amorphous SiO2 with a methylated surface, used as a model of SiOCH, having 2.8 Si-CH3 and 1.4 OH per square nanometer, inhibitor layer of ethanol (bound by EtOH → C2H5O* + H*, opening a bond of the surface), 1.45 nm² cell by rev-vdW-DF2//r2SCAN+rVV10 (remark: r2SCAN+rVV10 missed its lab check on layers' densities and losses; one patch of a glass that a learned potential made; sensitive to the site; the slab may have a lower form; this layer may not form) -> ΔE_rxn per added molecule, 0 → 0.7 nm⁻² -1.25 eV, ΔE_rxn per added molecule, 0.7 → 1.4 nm⁻² -0.94 eV, ΔE_rxn per added molecule, 1.4 → 2.1 nm⁻² -0.52 eV, ΔE_rxn per added molecule, 2.1 → 2.8 nm⁻² -0.43 eV, ΔE_rxn per added molecule, 2.8 → 3.4 nm⁻² -0.74 eV, ΔE_rxn per added molecule, 3.4 → 4.1 nm⁻² -0.44 eV
Cu (111), bare, inhibitor layer of 1-hexyne (bound by BuCCH → C6H9* + ½ H2), 1.48 nm² cell by RPBE//r2SCAN+rVV10 (remark: r2SCAN+rVV10 missed its lab check on layers' densities and losses) -> ΔE_rxn per added molecule, 0 → 0.7 nm⁻² 0.27 eV, ΔE_rxn per added molecule, 0.7 → 1.3 nm⁻² 0.32 eV, ΔE_rxn per added molecule, 1.3 → 2 nm⁻² 0.64 eV, ΔE_rxn per added molecule, 2 → 2.7 nm⁻² 0.21 eV, ΔE_rxn per added molecule, 2.7 → 3.4 nm⁻² 0.57 eV, ΔE_rxn per added molecule, 3.4 → 4 nm⁻² 0.64 eV
bare monoclinic HfO2(-111) substrate, ordered monolayer of the thiol C2H6S (R-SH → RS* + H*, R = ethyl, H* on a surface anion) by rev-vdW-DF2 (remark: not checked against measurements; a small difference, which magnifies errors; at one density or more, protons moved, so the layer isn't quite the equation's product) -> reaction energy per additional molecule as coverage goes from 2.29 to 4.58 nm⁻² (negative if favourable) -1.0 eV
bare α-Al2O3(0001), ordered monolayer of the phosphonic acid C8H19O3P (R-PO(OH)2 → RPO3H* + H*, R = octyl, H* on a surface anion) by BEEF-vdW on rev-vdW-DF2 geometries (remark: not checked against measurements; a small difference, which magnifies errors; at one density or more, protons moved, so the layer isn't quite the equation's product; at one density or more, includes a rearrangement of the surface) -> reaction energy per additional molecule as coverage goes from 2.56 to 3.41 nm⁻² (negative if favourable) -2.0 eV, reaction energy per additional molecule as coverage goes from 3.41 to 5.11 nm⁻² (negative if favourable) -1.8 eV